First-principles data

| compound | space group | case | functional | remark | result |
|---|---|---|---|---|---|
| CaSi2 | - | (11-20) film, about 8 Å thick, with Cd for the outermost Ca | DFT-PBE | doubtful | density of states within about 0.2 eV of the Fermi energy 0.250 states/eV per atom |
| rhombohedral Bi | - | (0001) facet, 15.5 Å slab | DFT (LDA) | - | density of states within about 0.2 eV of the Fermi energy 0.132 states/eV per atom |
| Nb2CN | P3m1 | (11-20) surface, 6.6 Å film | DFT-PBE | - | density of states within about 0.2 eV of the Fermi energy 0.566 states/eV per atom |
| 1T-PtSe2 | P-3m1, #164 | 2D sheet, 3 ML | DFT (LDA) | doubtful | density of states within about 0.2 eV of the Fermi energy 0.192 states/eV per atom |
| LaPd2Sb2 | P4/nmm, #129 | - | DFT (LDA) | - | density of states within about 0.2 eV of the Fermi energy 0.380 states/eV per atom |
| MnHgTe2 | R3m, #160 | - | DFT-PBEsol | not the ground state; doubtful | density of states within about 0.2 eV of the Fermi energy 0.171 states/eV per atom; near-EF spin polarization -20.48 % |
| TaNbAl6 | C2/m | (010) surface, 3.8 Å film | DFT-PBEsol | - | density of states within about 0.2 eV of the Fermi energy 0.995 states/eV per atom |
| CoSe | P4/nmm | sheet, 2 layers | DFT (LDA) | doubtful: the average over energy may be far from the value at the Fermi level itself, and can even change the other way | density of states within about 0.2 eV of the Fermi energy 1.154 states/eV per atom |
| LiGe | I41/amd | (001) surface, 22.9 Å film | DFT-PBEsol | - | density of states within about 0.2 eV of the Fermi energy 0.195 states/eV per atom |
| VNiSi | F-43m, #216 | (110) facet, 3.8 Å slab | DFT-PBE | doubtful | density of states within about 0.2 eV of the Fermi energy 0.342 states/eV per atom; near-EF spin polarization 62.65 % |
| SrLa | P-6m2, #187 | (11-20) facet, 7.7 Å slab | optB88-vdW | - | density of states within about 0.2 eV of the Fermi energy 1.767 states/eV per atom |
| C40 VSi2 | - | (0001) facet, 4.2 Å slab | DFT-PBEsol | - | density of states within about 0.2 eV of the Fermi energy 0.793 states/eV per atom |
| RuB2 | Pmmn | (100) surface, 4.3 Å film | optB88-vdW | - | density of states within about 0.2 eV of the Fermi energy 0.440 states/eV per atom |
| Ni2Cu3 | C2/m, #12 | (001) facet, 11.8 Å slab | DFT (LDA) | - | density of states within about 0.2 eV of the Fermi energy 1.050 states/eV per atom |
| TiCo2Hg | Fm-3m, #225 | (110) facet, 6.4 Å slab | DFT-PBE | - | density of states within about 0.2 eV of the Fermi energy 0.850 states/eV per atom |
| δ-WN | P-6m2, #187 | (11-20) facet, 8.5 Å slab | DFT-PBE | - | density of states within about 0.2 eV of the Fermi energy 0.514 states/eV per atom |